Relaxed structures from a DFT study of these cases:
- HfCl4 adsorbed on α-cristobalite SiO2(101) with 4.9 OCH3 per nm²
- the reaction OMe* + HfCl4 → Cl* + HfCl3(OMe) on α-cristobalite SiO2(101) with 4.9 OCH3 per nm²
- the reaction HfCl4 → HfCl3* + Cl* (opening one of the surface's Si-O bonds) on α-cristobalite SiO2(101) with 4.9 OCH3 per nm²

They can include metastable forms and reference structures, such as a clean host or a free molecule. Learned potentials proposed many of the starting structures, and made any amorphous part.

A slab (C8H32O64Si32), relaxed in r2SCAN+rVV10 with the first 40 atoms held:
136
Lattice="12.8567 0 0 -2.0524 12.6918 0 0 0 27.5" pbc="T T F"
H 7.08 2.814 6
H 3.353 5.987 6
H -0.375 9.16 6
H 8.755 12.333 6
H 1.73 0.184 6.474
H 10.859 3.357 6.474
H 7.132 6.53 6.474
H 3.405 9.703 6.474
O 5.86 1.102 7.332
O 2.133 4.275 7.332
O 11.262 7.448 7.332
O 7.535 10.621 7.332
Si 6.589 2.542 7.355
Si 2.862 5.715 7.355
Si -0.866 8.888 7.355
Si 8.264 12.061 7.355
Si 2.254 0.295 7.843
O 9.267 0.518 7.773
Si 11.383 3.467 7.843
O 5.539 3.691 7.773
Si 7.656 6.64 7.843
O 1.812 6.864 7.773
Si 3.929 9.813 7.843
O 10.941 10.037 7.773
O 0 2.816 7.898
O 9.129 5.989 7.898
O 5.402 9.162 7.898
O 1.675 12.335 7.898
Si 5.232 0.017 8.345
O 2.383 1.84 8.29
Si 1.505 3.19 8.345
O 11.512 5.013 8.29
Si 10.634 6.363 8.345
O 7.785 8.186 8.29
Si 6.907 9.536 8.345
O 4.058 11.358 8.29
O 7.806 2.577 8.414
O 4.078 5.75 8.414
O 0.351 8.923 8.414
O 9.481 12.096 8.414
Si 9.104 1.719 8.844
Si 5.377 4.891 8.844
Si 1.65 8.064 8.844
Si 10.779 11.237 8.844
O 10.406 2.675 8.865
O 6.679 5.847 8.865
O 2.952 9.021 8.865
O -0.775 12.194 8.865
O 5.259 0.653 9.831
O 1.532 3.826 9.831
O 10.661 6.999 9.831
O 6.934 10.172 9.83
O 8.911 1.116 10.328
O 5.183 4.289 10.328
O 1.456 7.461 10.328
O 10.585 10.634 10.328
Si 4.689 0.406 11.319
O 0.189 2.161 11.32
Si 0.963 3.579 11.319
O 9.317 5.333 11.318
Si 10.091 6.752 11.319
O 5.589 8.506 11.318
Si 6.364 9.925 11.319
O 1.861 11.68 11.32
O 3.671 1.588 11.724
O -0.058 4.76 11.725
O 9.072 7.932 11.724
O 5.344 11.105 11.724
Si 9.518 1.292 11.815
Si 5.791 4.465 11.815
Si 2.064 7.638 11.815
Si -1.664 10.81 11.815
O 10.984 0.625 11.92
O 7.256 3.796 11.918
O 3.529 6.97 11.922
O -0.199 10.142 11.92
O 9.666 2.854 12.202
O 5.94 6.027 12.201
O 2.212 9.2 12.201
O -1.516 12.372 12.202
Si 12.501 1.022 12.324
Si 8.773 4.195 12.322
Si 5.046 7.368 12.323
Si 1.318 10.54 12.324
O 5.901 0.443 12.387
O 2.175 3.617 12.387
O 11.303 6.789 12.388
O 7.575 9.962 12.387
O 8.52 0.55 12.844
Si 3.48 2.773 12.814
O 4.794 3.723 12.845
Si -0.248 5.945 12.815
O 1.065 6.896 12.845
Si 8.881 9.117 12.814
O 10.194 10.068 12.844
Si 5.154 12.291 12.814
O -0.245 1.607 13.831
O 8.881 4.782 13.828
O 5.158 7.954 13.83
O 1.427 11.125 13.831
O 3.204 2.223 14.308
O -0.522 5.396 14.309
O 8.605 8.568 14.308
O 4.879 11.741 14.308
H 4.38 0.558 14.726
H 0.656 3.73 14.721
H 9.783 6.903 14.721
H 6.058 10.079 14.724
H 0.995 0.29 14.854
H 10.103 3.456 14.862
H 6.396 6.633 14.85
H 2.658 9.801 14.856
C 0.037 0.802 14.971
C 9.147 3.975 14.971
C 5.441 7.15 14.97
C 1.702 10.317 14.971
H 12.104 0.063 15.136
C 4.194 1.566 15.098
H 5.133 2.128 15.094
H 8.351 3.24 15.127
C 0.472 4.739 15.095
H 1.41 5.3 15.088
H 4.648 6.414 15.138
C 9.597 7.911 15.096
H 10.536 8.473 15.093
H 0.908 9.58 15.131
C 5.871 11.087 15.097
H 6.809 11.65 15.092
H 0.091 1.464 15.836
H 9.197 4.634 15.837
H 5.5 7.812 15.834
H 1.755 10.977 15.837
H 3.817 1.513 16.119
H 0.098 4.684 16.118
H 9.22 7.855 16.117
H 5.496 11.032 16.119

A slab (C8Cl4H32HfO64Si32), relaxed in r2SCAN+rVV10 with the first 40 atoms held:
141
Lattice="12.8567 0 0 -2.0524 12.6918 0 0 0 27.5" pbc="T T F"
H 7.08 2.814 6
H 3.353 5.987 6
H -0.375 9.16 6
H 8.755 12.333 6
H 1.73 0.184 6.474
H 10.859 3.357 6.474
H 7.132 6.53 6.474
H 3.405 9.703 6.474
O 5.86 1.102 7.332
O 2.133 4.275 7.332
O 11.262 7.448 7.332
O 7.535 10.621 7.332
Si 6.589 2.542 7.355
Si 2.862 5.715 7.355
Si -0.866 8.888 7.355
Si 8.264 12.061 7.355
Si 2.254 0.294 7.843
O 9.266 0.518 7.774
Si 11.383 3.467 7.843
O 5.539 3.691 7.774
Si 7.656 6.64 7.843
O 1.812 6.864 7.774
Si 3.929 9.813 7.843
O 10.942 10.037 7.774
O 0 2.816 7.898
O 9.129 5.989 7.898
O 5.402 9.162 7.898
O 1.675 12.335 7.898
Si 5.232 0.017 8.345
O 2.383 1.84 8.29
Si 1.505 3.19 8.345
O 11.512 5.013 8.29
Si 10.634 6.363 8.345
O 7.785 8.186 8.29
Si 6.907 9.536 8.345
O 4.058 11.358 8.29
O 7.806 2.577 8.414
O 4.078 5.75 8.414
O 0.351 8.923 8.414
O 9.48 12.096 8.414
Si 5.376 4.893 8.845
Si 1.646 8.064 8.844
Si 10.775 11.235 8.84
Si 9.106 1.719 8.854
O 10.41 2.669 8.867
O 6.679 5.848 8.865
O 2.952 9.019 8.866
O -0.774 12.187 8.867
O 5.265 0.637 9.84
O 1.532 3.825 9.833
O 10.694 7.028 9.81
O 6.958 10.166 9.832
O 5.175 4.301 10.33
O 1.431 7.473 10.328
O 10.526 10.621 10.307
O 8.937 1.151 10.372
O 9.404 5.262 11.195
Si 4.708 0.361 11.328
O 0.285 2.085 11.308
Si 1 3.535 11.332
Si 10.116 6.711 11.282
O 5.587 8.496 11.301
Si 6.426 9.872 11.322
O 1.926 11.615 11.336
O 9.054 7.849 11.691
O 5.434 11.09 11.735
Si 9.588 1.381 11.84
O 3.696 1.53 11.761
Si 5.785 4.484 11.816
O -0.052 4.672 11.779
Si 2.038 7.609 11.817
O -0.205 10.078 11.771
Si -1.681 10.738 11.777
O 7.259 3.835 11.898
O 3.511 6.95 11.874
O 11.032 0.702 11.972
O 5.917 6.042 12.226
O -1.524 12.283 12.209
O 9.656 2.918 12.271
Si 8.764 4.273 12.306
Si 5.01 7.375 12.305
O 2.177 9.16 12.266
Si 1.264 10.498 12.292
O 5.948 0.376 12.375
Si 12.586 0.987 12.358
O 2.229 3.59 12.378
O 11.323 6.756 12.353
O 7.615 9.86 12.395
Si 3.526 2.735 12.829
O 4.802 3.73 12.844
Si -0.258 5.894 12.827
O 1.071 6.829 12.843
Si 8.919 9.005 12.823
O 10.244 9.94 12.818
Si 5.239 12.299 12.755
O 8.583 0.602 12.909
O 8.851 5.049 13.706
O -0.047 1.57 13.84
O 5.045 8.019 13.791
O 1.216 11.123 13.784
O 3.351 2.084 14.29
O -0.571 5.415 14.331
O 8.693 8.4 14.293
H 3.868 10.258 14.313
O 5.247 11.807 14.335
H 6.99 4.647 14.556
H 0.502 3.683 14.72
C 7.919 5.177 14.772
H -0.48 10.452 14.781
H 1.502 0.732 14.921
H 7.713 6.238 14.915
H 3.558 7.029 14.864
H 10.19 7.108 14.938
C 4.618 7.296 14.941
H 0.944 9.391 14.92
C 0.61 10.433 14.872
C 0.418 0.839 14.978
C 4.144 11.095 14.953
Cl 8.288 11.623 15.036
H 10.747 12.552 15.036
Cl 6.731 1.977 15.127
C 0.339 4.678 15.138
H 5.208 6.385 15.07
H 3.31 11.783 15.081
H 1.297 5.202 15.222
C 9.729 8.06 15.212
H 10.493 8.841 15.238
Hf 8.668 0.583 15.414
H 4.057 3.684 15.431
C 3.458 2.774 15.529
Cl 10.143 2.383 15.618
H 8.355 4.747 15.674
H 4.764 7.935 15.811
H 0.893 10.942 15.794
H 0.14 1.408 15.865
H 2.462 3.029 15.897
H 4.502 10.731 15.912
H -0.102 4.579 16.13
H 3.952 2.117 16.244
H 9.278 7.978 16.2
Cl 6.092 12.605 17.581

A slab (C8Cl4H32HfO64Si32), relaxed in r2SCAN+rVV10 with the first 40 atoms held:
141
Lattice="12.8567 0 0 -2.0524 12.6918 0 0 0 27.5" pbc="T T F"
H 7.08 2.814 6
H 3.353 5.987 6
H -0.375 9.16 6
H 8.755 12.333 6
H 1.73 0.184 6.474
H 10.859 3.357 6.474
H 7.132 6.53 6.474
H 3.405 9.703 6.474
O 5.86 1.102 7.332
O 2.133 4.275 7.332
O 11.262 7.448 7.332
O 7.535 10.621 7.332
Si 6.589 2.542 7.355
Si 2.862 5.715 7.355
Si -0.866 8.888 7.355
Si 8.264 12.061 7.355
Si 2.254 0.294 7.843
O 9.266 0.518 7.774
Si 11.383 3.467 7.843
O 5.539 3.691 7.774
Si 7.656 6.64 7.843
O 1.812 6.864 7.774
Si 3.929 9.813 7.843
O 10.942 10.037 7.774
O 0 2.816 7.898
O 9.129 5.989 7.898
O 5.402 9.162 7.898
O 1.675 12.335 7.898
Si 5.232 0.017 8.345
O 2.383 1.84 8.29
Si 1.505 3.19 8.345
O 11.512 5.013 8.29
Si 10.634 6.363 8.345
O 7.785 8.186 8.29
Si 6.907 9.536 8.345
O 4.058 11.358 8.29
O 7.806 2.577 8.414
O 4.078 5.75 8.414
O 0.351 8.923 8.414
O 9.48 12.096 8.414
Si 9.106 1.723 8.849
Si 5.373 4.888 8.846
Si 1.65 8.064 8.845
Si 10.777 11.238 8.842
O 10.412 2.671 8.867
O 6.676 5.845 8.865
O 2.95 9.025 8.864
O -0.773 12.19 8.867
O 5.255 0.656 9.832
O 1.529 3.831 9.824
O 10.702 7.005 9.825
O 6.926 10.161 9.839
O 5.157 4.256 10.313
O 1.471 7.469 10.333
O 10.556 10.64 10.322
O 8.925 1.163 10.36
O 9.398 5.244 11.213
Si 4.728 0.378 11.33
Si 1.026 3.552 11.331
Si 10.122 6.686 11.297
O 5.596 8.458 11.321
Si 6.411 9.847 11.336
O 1.96 11.624 11.342
O 0.337 2.092 11.36
O 9.071 7.839 11.7
Si 9.596 1.345 11.822
O 3.703 1.514 11.814
O 7.298 3.767 11.789
Si 5.822 4.411 11.78
O -0.033 4.685 11.77
Si 2.08 7.612 11.823
O -0.178 10.103 11.812
Si -1.657 10.759 11.797
O 5.397 11.029 11.804
O 11.055 0.684 11.877
O 3.545 6.948 11.925
O 5.966 5.973 12.152
O 5.991 0.414 12.349
O 9.687 2.875 12.313
O 2.283 3.653 12.336
Si 8.769 4.215 12.298
Si 5.073 7.302 12.326
O 2.216 9.169 12.254
Si 1.308 10.507 12.299
O -1.504 12.301 12.252
Si 12.571 0.99 12.367
O 11.313 6.721 12.392
O 7.628 9.853 12.383
Si 3.526 2.761 12.843
O 4.876 3.653 12.846
Si -0.225 5.897 12.828
O 1.079 6.859 12.834
Si 8.936 9.008 12.815
O 10.255 9.952 12.821
Si 5.253 12.298 12.766
O 8.631 0.528 12.865
O 8.701 4.952 13.72
O 5.211 7.837 13.844
O 1.303 11.121 13.802
O -0.234 1.556 13.874
H 4.001 10.179 13.942
O 3.127 2.28 14.326
O -0.484 5.389 14.334
O 8.724 8.402 14.291
O 5.151 11.868 14.368
H 0.812 3.78 14.62
H 6.607 6.503 14.635
H 1.138 0.233 14.713
H 4.423 0.684 14.694
H 10.056 3.839 14.846
H -0.307 10.217 14.771
C 4.43 10.684 14.804
C 9.405 4.707 14.935
C 5.725 7.07 14.937
C 0.767 10.387 14.901
C 0.34 0.916 15.014
Cl 7.222 2.247 14.986
H 10.612 7.827 14.963
H 1.268 9.42 15.01
C 0.474 4.687 15.123
Cl 8.162 11.533 15.11
C 3.873 1.466 15.222
H 10.015 5.577 15.167
H 1.337 5.324 15.336
H 4.958 6.388 15.313
C 9.719 8.356 15.307
H 5.14 10.022 15.292
H 3.65 10.999 15.492
H 12.425 0.373 15.558
H 9.992 9.366 15.622
Hf 8.572 0.439 15.701
H 0.761 1.691 15.653
H 8.68 4.528 15.729
H 6.008 7.767 15.725
H 4.574 2.077 15.79
H 0.924 10.975 15.805
H 3.166 0.996 15.907
H -0.012 4.413 16.06
H 9.296 7.822 16.158
Cl 10.127 1.801 16.809
Cl 5.399 12.25 17.529

A slab (C8Cl4H32HfO64Si32), relaxed in r2SCAN+rVV10 with the first 40 atoms held:
141
Lattice="12.8567 0 0 -2.0524 12.6918 0 0 0 27.5" pbc="T T F"
H 7.08 2.814 6
H 3.353 5.987 6
H -0.375 9.16 6
H 8.755 12.333 6
H 1.73 0.184 6.474
H 10.859 3.357 6.474
H 7.132 6.53 6.474
H 3.405 9.703 6.474
O 5.86 1.102 7.332
O 2.133 4.275 7.332
O 11.262 7.448 7.332
O 7.535 10.621 7.332
Si 6.589 2.542 7.355
Si 2.862 5.715 7.355
Si -0.866 8.888 7.355
Si 8.264 12.061 7.355
Si 2.254 0.294 7.843
O 9.266 0.518 7.774
Si 11.383 3.467 7.843
O 5.539 3.691 7.774
Si 7.656 6.64 7.843
O 1.812 6.864 7.774
Si 3.929 9.813 7.843
O 10.942 10.037 7.774
O 0 2.816 7.898
O 9.129 5.989 7.898
O 5.402 9.162 7.898
O 1.675 12.335 7.898
Si 5.232 0.017 8.345
O 2.383 1.84 8.29
Si 1.505 3.19 8.345
O 11.512 5.013 8.29
Si 10.634 6.363 8.345
O 7.785 8.186 8.29
Si 6.907 9.536 8.345
O 4.058 11.358 8.29
O 7.806 2.577 8.414
O 4.078 5.75 8.414
O 0.351 8.923 8.414
O 9.48 12.096 8.414
Si 5.372 4.888 8.844
Si 1.65 8.065 8.845
Si 10.778 11.238 8.842
Si 9.105 1.722 8.851
O 10.412 2.669 8.867
O 6.676 5.845 8.865
O 2.951 9.024 8.865
O -0.773 12.19 8.867
O 5.252 0.66 9.83
O 1.532 3.833 9.823
O 10.705 7.008 9.823
O 6.927 10.157 9.842
O 5.15 4.254 10.309
O 1.467 7.469 10.332
O 10.561 10.636 10.32
O 8.927 1.167 10.368
O 9.4 5.242 11.198
Si 4.728 0.381 11.327
O 0.331 2.094 11.35
Si 1.025 3.552 11.328
Si 10.122 6.683 11.294
O 5.584 8.469 11.331
Si 6.415 9.847 11.34
O 1.968 11.624 11.341
O 9.071 7.834 11.701
Si 9.596 1.358 11.831
O 3.7 1.513 11.815
O 7.294 3.768 11.774
Si 5.818 4.412 11.774
O -0.033 4.686 11.766
Si 2.076 7.61 11.821
O -0.172 10.108 11.817
Si -1.653 10.759 11.794
O 5.413 11.042 11.806
O 11.052 0.692 11.895
O 3.539 6.941 11.918
O 5.962 5.975 12.142
O -1.506 12.303 12.242
O 5.996 0.426 12.338
O 9.684 2.887 12.32
O 2.278 3.649 12.338
Si 8.76 4.225 12.288
Si 5.065 7.3 12.323
O 2.22 9.167 12.252
Si 1.316 10.508 12.302
Si 12.576 0.993 12.364
O 11.309 6.714 12.393
O 7.63 9.842 12.387
Si 3.524 2.761 12.843
O 4.872 3.656 12.841
Si -0.227 5.894 12.83
O 1.074 6.861 12.834
Si 8.943 9.002 12.817
O 10.258 9.952 12.816
Si 5.252 12.308 12.766
O 8.628 0.547 12.884
O 8.666 4.977 13.699
O 5.197 7.821 13.848
O 1.324 11.125 13.803
O -0.198 1.563 13.868
H 4.012 10.178 13.973
O 3.133 2.283 14.329
O -0.483 5.382 14.333
O 8.756 8.392 14.296
O 5.141 11.889 14.367
H 0.788 3.752 14.608
H 1.23 0.3 14.7
H 4.473 0.72 14.689
H 6.66 6.617 14.713
H 10.099 3.983 14.839
H -0.276 10.226 14.792
C 4.491 10.67 14.817
C 9.384 4.8 14.916
C 5.661 6.999 14.925
C 0.799 10.395 14.91
C 0.36 0.888 14.996
Cl 7.212 2.292 14.968
H 10.656 7.907 15.002
H 1.301 9.427 15.016
C 0.467 4.662 15.116
H 9.925 5.716 15.137
H 4.977 6.163 15.097
Cl 8.144 11.516 15.083
C 3.89 1.474 15.222
H 5.256 10.017 15.23
H 1.341 5.285 15.328
C 9.745 8.425 15.319
H 12.466 0.244 15.455
Hf 8.596 0.485 15.633
H 9.986 9.455 15.589
H 3.756 10.942 15.569
H 0.671 1.648 15.712
H 8.673 4.579 15.712
H 4.564 2.095 15.811
H 5.696 7.621 15.82
H 0.967 10.985 15.811
H 3.187 0.97 15.887
H -0.02 4.391 16.053
H 9.333 7.918 16.191
Cl 10.21 1.853 16.645
Cl 5.463 12.344 17.507

A slab (C8Cl4H32HfO64Si32), relaxed in r2SCAN+rVV10 with the first 40 atoms held:
141
Lattice="12.8567 0 0 -2.0524 12.6918 0 0 0 27.5" pbc="T T F"
H 7.08 2.814 6
H 3.353 5.987 6
H -0.375 9.16 6
H 8.755 12.333 6
H 1.73 0.184 6.474
H 10.859 3.357 6.474
H 7.132 6.53 6.474
H 3.405 9.703 6.474
O 5.86 1.102 7.332
O 2.133 4.275 7.332
O 11.262 7.448 7.332
O 7.535 10.621 7.332
Si 6.589 2.542 7.355
Si 2.862 5.715 7.355
Si -0.866 8.888 7.355
Si 8.264 12.061 7.355
Si 2.254 0.294 7.843
O 9.266 0.518 7.774
Si 11.383 3.467 7.843
O 5.539 3.691 7.774
Si 7.656 6.64 7.843
O 1.812 6.864 7.774
Si 3.929 9.813 7.843
O 10.942 10.037 7.774
O 0 2.816 7.898
O 9.129 5.989 7.898
O 5.402 9.162 7.898
O 1.675 12.335 7.898
Si 5.232 0.017 8.345
O 2.383 1.84 8.29
Si 1.505 3.19 8.345
O 11.512 5.013 8.29
Si 10.634 6.363 8.345
O 7.785 8.186 8.29
Si 6.907 9.536 8.345
O 4.058 11.358 8.29
O 7.806 2.577 8.414
O 4.078 5.75 8.414
O 0.351 8.923 8.414
O 9.48 12.096 8.414
Si 5.376 4.893 8.845
Si 1.646 8.065 8.845
Si 10.775 11.236 8.84
Si 9.106 1.719 8.855
O 10.41 2.669 8.867
O 6.679 5.848 8.865
O 2.952 9.02 8.866
O -0.773 12.186 8.867
O 5.263 0.635 9.841
O 1.531 3.828 9.831
O 10.693 7.027 9.811
O 6.958 10.168 9.831
O 5.173 4.3 10.33
O 1.433 7.475 10.33
O 10.526 10.625 10.309
O 8.938 1.151 10.373
O 9.402 5.258 11.195
Si 4.705 0.359 11.328
O 0.283 2.082 11.297
Si 0.997 3.533 11.328
Si 10.112 6.708 11.281
O 5.585 8.491 11.287
Si 6.421 9.868 11.318
O 1.921 11.614 11.336
O 9.049 7.846 11.687
O 5.426 11.084 11.731
Si 9.586 1.378 11.842
O 3.693 1.527 11.763
Si 5.782 4.481 11.816
O -0.056 4.669 11.779
Si 2.036 7.609 11.821
O -0.21 10.078 11.777
Si -1.686 10.74 11.781
O 7.255 3.833 11.899
O 3.509 6.952 11.884
O 11.031 0.704 11.98
O 5.914 6.039 12.227
O -1.528 12.284 12.217
O 9.649 2.915 12.277
Si 8.76 4.271 12.307
Si 5.013 7.376 12.302
O 2.173 9.161 12.273
Si 1.261 10.499 12.294
O 5.946 0.372 12.376
Si 12.587 0.991 12.358
O 2.226 3.587 12.374
O 11.319 6.756 12.352
O 7.608 9.855 12.393
Si 3.521 2.733 12.83
O 4.799 3.726 12.845
Si -0.263 5.893 12.825
O 1.066 6.828 12.842
Si 8.913 9.001 12.82
O 10.237 9.936 12.816
Si 5.236 12.292 12.752
O 8.582 0.592 12.908
O 8.846 5.051 13.705
O -0.036 1.596 13.829
O 5.071 8.031 13.782
O 1.214 11.128 13.786
O 3.339 2.086 14.292
O -0.579 5.413 14.329
O 8.685 8.391 14.288
H 3.855 10.257 14.293
O 5.247 11.794 14.331
H 6.992 4.635 14.563
H 0.57 3.721 14.674
H -0.437 10.299 14.745
H 1.414 0.447 14.767
C 7.92 5.167 14.778
H 7.71 6.225 14.93
H 10.203 7.132 14.948
C 0.64 10.426 14.884
C 4.148 11.077 14.948
C 0.443 0.897 14.979
H 5.095 6.308 14.957
H 3.587 7.255 15.013
C 4.678 7.32 14.95
H 1.1 9.44 15.007
Cl 8.29 11.597 15.026
Cl 6.744 1.963 15.134
C 0.334 4.681 15.137
H 3.321 11.768 15.105
C 9.716 8.071 15.219
H 12.584 0.139 15.294
H 1.256 5.252 15.292
H 10.459 8.871 15.261
Hf 8.674 0.56 15.413
C 3.49 2.764 15.531
H 4.218 3.575 15.456
Cl 10.163 2.347 15.626
H 8.363 4.732 15.674
H 0.554 1.629 15.779
H 5.059 7.86 15.816
H 0.811 11.016 15.785
H 2.528 3.166 15.858
H 4.516 10.687 15.893
H -0.145 4.502 16.099
H 9.253 7.973 16.201
H 3.851 2.048 16.268
Cl 6.096 12.572 17.576

A slab (C8Cl4H32HfO64Si32), relaxed in r2SCAN+rVV10 with the first 40 atoms held:
141
Lattice="12.8567 0 0 -2.0524 12.6918 0 0 0 27.5" pbc="T T F"
H 7.08 2.814 6
H 3.353 5.987 6
H -0.375 9.16 6
H 8.755 12.333 6
H 1.73 0.184 6.474
H 10.859 3.357 6.474
H 7.132 6.53 6.474
H 3.405 9.703 6.474
O 5.86 1.102 7.332
O 2.133 4.275 7.332
O 11.262 7.448 7.332
O 7.535 10.621 7.332
Si 6.589 2.542 7.355
Si 2.862 5.715 7.355
Si -0.866 8.888 7.355
Si 8.264 12.061 7.355
Si 2.254 0.294 7.843
O 9.266 0.518 7.774
Si 11.383 3.467 7.843
O 5.539 3.691 7.774
Si 7.656 6.64 7.843
O 1.812 6.864 7.774
Si 3.929 9.813 7.843
O 10.942 10.037 7.774
O 0 2.816 7.898
O 9.129 5.989 7.898
O 5.402 9.162 7.898
O 1.675 12.335 7.898
Si 5.232 0.017 8.345
O 2.383 1.84 8.29
Si 1.505 3.19 8.345
O 11.512 5.013 8.29
Si 10.634 6.363 8.345
O 7.785 8.186 8.29
Si 6.907 9.536 8.345
O 4.058 11.358 8.29
O 7.806 2.577 8.414
O 4.078 5.75 8.414
O 0.351 8.923 8.414
O 9.48 12.096 8.414
Si 9.106 1.719 8.843
Si 5.378 4.894 8.845
Si 1.648 8.061 8.845
Si 10.775 11.238 8.84
O 10.408 2.674 8.866
O 6.681 5.848 8.863
O 2.949 9.021 8.867
O -0.774 12.189 8.868
O 1.544 3.827 9.833
O 10.665 7.024 9.817
O 6.95 10.172 9.828
O 5.252 0.611 9.857
O 8.918 1.115 10.326
O 5.197 4.305 10.334
O 1.453 7.434 10.32
O 10.537 10.638 10.317
O 0.333 2.073 11.317
Si 1.032 3.53 11.335
O 9.427 5.268 11.273
Si 10.138 6.717 11.309
O 5.686 8.434 11.305
Si 6.414 9.874 11.319
Si 4.755 0.353 11.373
O 1.961 11.615 11.437
O 5.374 11.031 11.746
O 11.045 0.608 11.849
Si 9.57 1.263 11.797
O 3.712 1.501 11.818
Si 5.849 4.469 11.807
O -0.033 4.649 11.795
Si 2.079 7.573 11.802
O 9.083 7.843 11.772
O -0.188 10.087 11.762
Si -1.658 10.757 11.781
O 7.318 3.804 11.853
O 3.561 6.945 11.878
O 9.698 2.811 12.23
O 5.97 6.016 12.242
O 2.196 9.128 12.222
O -1.497 12.297 12.244
Si 12.555 0.974 12.307
Si 8.831 4.174 12.299
O 11.382 6.775 12.334
Si 5.063 7.349 12.334
Si 1.286 10.457 12.317
O 5.991 0.404 12.416
O 2.268 3.59 12.377
O 7.641 9.933 12.369
O 8.617 0.472 12.831
Si 3.566 2.747 12.832
O 4.889 3.668 12.825
Si -0.224 5.887 12.825
O 1.123 6.791 12.842
Si 8.916 9.058 12.83
O 10.258 9.974 12.831
Si 5.242 12.234 12.822
O -0.236 1.603 13.798
O 8.921 4.81 13.779
O 5.114 7.959 13.826
O 1.189 10.934 13.87
O -0.589 5.416 14.322
O 8.622 8.569 14.336
O 5.022 11.678 14.326
O 3.384 2.26 14.375
H 3.767 9.367 14.519
H -0.585 10.069 14.548
H 9.85 6.909 14.645
H 3.183 7.682 14.562
C 4.055 8.327 14.696
H 6.271 10.053 14.719
H 0.543 3.726 14.766
H 0.87 9.068 14.762
C 0.482 10.092 14.785
H 8.496 3.112 14.926
H 11.163 0.712 14.984
C 12.245 0.877 14.963
C 9.057 4.049 14.977
H 6.988 11.651 15.021
H 10.705 12.603 15.005
C 9.552 7.838 15.133
C 6.069 11.062 15.08
H 10.113 3.833 15.156
C 0.282 4.698 15.192
H 10.442 8.441 15.336
H 2.708 11.746 15.329
H 1.193 5.269 15.389
H 4.41 8.214 15.721
H 12.533 1.468 15.833
H 8.661 4.645 15.798
Cl 4.032 5.135 15.793
H 0.606 10.5 15.787
Hf 3.815 2.839 16.143
H -0.245 4.542 16.133
H 9.06 7.604 16.077
H 5.747 11.013 16.121
C 2.855 11.918 16.389
H 3.75 12.496 16.584
Cl 6.051 2.435 16.761
Cl 3.512 0.212 16.971
H 2.831 10.996 16.962
Cl 1.963 2.911 17.603

A slab (C8H32O64Si32), relaxed in r2SCAN+rVV10 with the first 40 atoms held:
136
Lattice="12.8567 0 0 -2.0524 12.6918 0 0 0 27.5" pbc="T T F"
H 7.08 2.814 6
H 3.353 5.987 6
H -0.375 9.16 6
H 8.755 12.333 6
H 1.73 0.184 6.474
H 10.859 3.357 6.474
H 7.132 6.53 6.474
H 3.405 9.703 6.474
O 5.86 1.102 7.332
O 2.133 4.275 7.332
O 11.262 7.448 7.332
O 7.535 10.621 7.332
Si 6.589 2.542 7.355
Si 2.862 5.715 7.355
Si -0.866 8.888 7.355
Si 8.264 12.061 7.355
Si 2.254 0.294 7.843
O 9.266 0.518 7.774
Si 11.383 3.467 7.843
O 5.539 3.691 7.774
Si 7.656 6.64 7.843
O 1.812 6.864 7.774
Si 3.929 9.813 7.843
O 10.942 10.037 7.774
O 0 2.816 7.898
O 9.129 5.989 7.898
O 5.402 9.162 7.898
O 1.675 12.335 7.898
Si 5.232 0.017 8.345
O 2.383 1.84 8.29
Si 1.505 3.19 8.345
O 11.512 5.013 8.29
Si 10.634 6.363 8.345
O 7.785 8.186 8.29
Si 6.907 9.536 8.345
O 4.058 11.358 8.29
O 7.806 2.577 8.414
O 4.078 5.75 8.414
O 0.351 8.923 8.414
O 9.48 12.096 8.414
Si 9.106 1.719 8.841
Si 5.377 4.892 8.844
Si 1.65 8.065 8.847
Si 10.774 11.237 8.84
O 10.407 2.676 8.865
O 6.679 5.847 8.865
O 2.952 9.021 8.866
O -0.775 12.188 8.867
O 5.275 0.624 9.845
O 1.541 3.828 9.83
O 10.672 7.003 9.828
O 6.93 10.175 9.831
O 8.92 1.11 10.32
O 5.184 4.287 10.327
O 1.464 7.472 10.337
O 10.533 10.631 10.314
Si 4.732 0.365 11.344
O 0.251 2.115 11.308
Si 0.999 3.546 11.324
O 9.332 5.318 11.295
Si 10.107 6.735 11.314
O 5.613 8.49 11.311
Si 6.381 9.913 11.327
O 1.914 11.633 11.355
O 3.693 1.541 11.729
O 9.083 7.903 11.735
Si 9.55 1.29 11.796
Si 5.808 4.456 11.808
O -0.042 4.698 11.757
Si 2.069 7.623 11.829
O -0.212 10.088 11.79
Si -1.674 10.774 11.782
O 5.357 11.081 11.762
O 11.015 0.619 11.884
O 7.273 3.783 11.895
O 3.544 6.979 11.921
O 9.699 2.853 12.178
O 5.954 6.015 12.204
O -1.5 12.326 12.199
Si 12.532 0.988 12.307
Si 8.79 4.181 12.301
Si 5.066 7.361 12.324
O 2.177 9.175 12.273
Si 1.265 10.511 12.304
O 5.933 0.401 12.423
O 2.224 3.585 12.377
O 11.324 6.755 12.377
O 7.606 9.946 12.379
O 8.557 0.564 12.831
Si 3.529 2.73 12.807
O 4.819 3.71 12.845
Si -0.237 5.905 12.819
O 1.085 6.841 12.844
Si 8.896 9.092 12.821
O 10.225 10.025 12.843
Si 5.22 12.28 12.848
O -0.22 1.571 13.816
O 8.892 4.768 13.807
O 5.179 7.951 13.825
O 1.191 11.116 13.806
O 3.338 2.083 14.275
O -0.524 5.379 14.322
O 8.623 8.543 14.314
H 3.883 10.121 14.346
O 5.161 11.769 14.373
H 0.623 3.689 14.705
H 9.774 6.857 14.711
H 6.437 6.591 14.769
H -0.38 10.161 14.779
H 1.071 0.357 14.892
H 10.052 3.396 14.852
C 0.692 10.35 14.893
C 0.056 0.756 14.952
C 9.118 3.953 14.954
C 5.569 7.22 14.979
H 1.215 9.391 14.976
C 4.144 10.979 14.97
H 10.146 12.623 15.032
H 8.293 3.25 15.103
C 0.459 4.697 15.094
H 1.407 5.245 15.092
C 9.601 7.863 15.095
H 10.549 8.409 15.103
H 3.252 11.582 15.145
H 4.744 6.596 15.336
H 4.614 3.29 15.391
C 3.72 2.672 15.505
H -0.032 1.385 15.838
H 9.187 4.611 15.819
H 5.837 7.94 15.751
H 0.854 10.921 15.808
H 2.909 3.288 15.904
H 4.531 10.611 15.921
H 0.09 4.632 16.118
H 9.221 7.802 16.116
H 3.933 1.871 16.214
